First-principles data

[HSE06] ScHfGe4 (010) surface (space group No. 38), slab thickness = 5.7 Å: theoretical band gap = 0.0 eV
[PBEsol] HfNb3C2N2 (space group No. 8): lowest optical phonon at the zone centre (negative if imaginary) = 153.8 cm⁻¹